Simulation summary

bct Sn (I4/mmm) by GFN1-xTB (tight binding) => elastic tensor component C11 123.1 GPa, elastic tensor component C12 174.9 GPa, elastic tensor component C13 162.5 GPa, elastic tensor component C33 275.3 GPa, elastic tensor component C44 92.17 GPa
ZrGePbO6 (P2) by LAK => electron effective mass 1.40 m_0
Cd2TeSe (Cm), +3% [010] uniaxial strain, lateral dimensions fixed by DFT (PBE) => hole effective mass m_h* harmonically averaged over directions 0.132 m_0, E_strained − E_unstrained 4.943 meV/atom, longitudinal stress in uniaxial tension (+) or compression (−) 1.700 GPa
HfNbNi2 (P4/mmm) by SevenNet-l3i5 (machine-learned potential) => elastic tensor component C44 28.02 GPa, Poisson's ratio ν_H in the Hill approximation 0.423, speed of sound (longitudinal, polycrystalline) 4.480 km/s, polycrystalline transverse sound velocity 1.635 km/s, θ_D from the mean sound velocity 221.7 K
InAl5N6 (P3m1) by DFT (PBEsol) => atomic volume 11 Å3/atom
MgTe (F-43m) by DFT (PBEsol) => mean electronic dielectric constant ε_∞ 5.583, polarization-averaged long-wavelength refractive index 2.363, birefringence Δn (n_e − n_o) 0.000
Y2GeSiO7 (Cm), [001] axis strained uniaxially by +0.75% by DFT (PBE) => electron effective mass 0.48 m_0
TaW3Se8 (Imm2) by DFT-LDA => formation energy from the elements -0.6 eV per atom
Sc2Se2Te (R3m) by DFT-LDA => shear modulus (VRH average) 23.76 GPa, Young's modulus (Voigt–Reuss–Hill average) 58.54 GPa, elastic tensor component C11 96.22 GPa, elastic tensor component C12 21.21 GPa, elastic tensor component C13 13.88 GPa, elastic tensor component C33 52.81 GPa
Cd2Zn6S7Se (Cm), under biaxial strain of +0.75% in the (010) plane by DFT (PBEsol) => calculated band gap 1.3 eV
gamma-TiH (P42/mmc), under biaxial strain of -1.2% in the (001) plane by DFT (r2SCAN) => lowest ω_opt(Γ) (< 0 if imaginary) 206.9 1/cm
AuAlZr2O6 (Pmm2), at 5 GPa by DFT (PBEsol) => cell parameter a 3.517 Å, b 8.976 Å, unit cell dimension c 4.029 Å, volumetric mass density 6.560 g/cc, mean nearest-neighbor separation 1.970 Å
fcc Ti, +3% (110) biaxial strain, out-of-plane dimension fixed by LAK => electronic DOS in a window of about ±0.2 eV centered on the Fermi energy 1.481 states/eV per atom, average Fermi velocity 3.336 10⁵ m/s
OsRuAl4 (C2/m), under +1.2% shear between [010] and [100] by PET-MAD-S 1.6 (machine-learned potential) (remark: without LO-TO splitting) => maximum zone-center phonon frequency (no LO-TO splitting) 458 1/cm
Ta2O5 (Cmmm) by DFT (PBE) => energy relative to the Pmm2 phase -43.65 meV/atom
GaAlCO (P63mc) by DFT (PBEsol) (remark: without LO-TO splitting) => maximum zone-center phonon frequency (no LO-TO splitting) 826 1/cm
Ga3AsP2O12 (C2), +1.6% biaxial strain in the (001) plane, other dimensions held by DFT (r2SCAN) => E_strained − E_unstrained 0.949 meV/atom, average in-plane stress (σ_xx + σ_yy)/2 (tensile > 0) 1.236 GPa
BP (P-6m2) by DFT (PBE) => volumetric mass density 3.332 g/cc, mean nearest-neighbor separation 2.186 Å, cell parameter a 3.013 Å, unit cell dimension c 2.649 Å, shortest distance between boron and a neighbouring atom 2.186 Å; vs experimental value: BP (sphalerite, F-43m): density 2.97 g/cm³ (theoretical (X-ray) density)
Al3NP2 (P3m1) by DFT (PBE) => lowest ω_opt(Γ) (< 0 if imaginary) 93.04 1/cm
GeO2 (P41212) by WC => calculated min. direct gap 3.044 eV; vs experimental value: GeO2 (rutile, P42/mnm): band gap 4.6 eV
In2Ga2SeTe3 (Fmm2), +3.6% shear strain between [010] and [100] by DFT (PBE) => mean nearest-neighbor separation 2.770 Å, shortest bond length from Se to its first coordination sphere 2.465 Å, maximum first-shell Se–neighbour separation r_max 2.465 Å
Ca2TeSe (P4/nmm) by PBE+D3(BJ) => calculated band gap 1.5 eV
La8N4Te3Se3 (Pm) by PBE0@PBE => calculated min. direct gap 2.077 eV
CaAuAs (P63/mmc), under biaxial strain of +1% in the (10-10) plane by PET-OMat-S (machine-learned potential) => E_strained − E_unstrained 1.336 meV/atom, average in-plane stress (σ_xx + σ_yy)/2 (tensile > 0) 0.896 GPa
β-Ge3N4 (P63/m) by DFT (PBEsol) => atomic volume 13 Å3/atom
Hf2SnSiO8 (I-4m2), under biaxial strain of +2% in the (001) plane by r²SCAN+rVV10 => calculated min. direct gap 4.198 eV
Ge5SSe2Te2 (Cm), under biaxial strain of -3% in the (001) plane by DFT-LDA => E_strained − E_unstrained 10.39 meV/atom, average in-plane stress (σ_xx + σ_yy)/2 (tensile > 0) -1.481 GPa
SbB5P6 (Amm2) by rev-vdW-DF2 => formation energy from the elements 0.4 eV per atom
GeSi7 (I-42m) by DFT (PBE) => bulk modulus 85 GPa
CoNiAl2 (P4/mmm), at 8 GPa by MEAM (force field) (remark: doubtful: it relaxed to a cell whose proportions differ from the given one's by over 8%) => atomic volume 11 Å3/atom
h-ScN by rSCAN => calculated min. direct gap 1.567 eV; vs experimental value: ScN (rock-salt, Fm-3m): smallest direct gap 2.1 eV
2H-CuInO2, under biaxial strain of -1.6% in the (11-20) plane by DFT (PBE) => cell parameter a 3.335 Å, unit cell dimension c 11.49 Å, volumetric mass density 6.213 g/cc, mean nearest-neighbor separation 1.920 Å, shortest bond length from O to its first coordination sphere 1.832 Å, maximum first-shell O–neighbour separation r_max 1.832 Å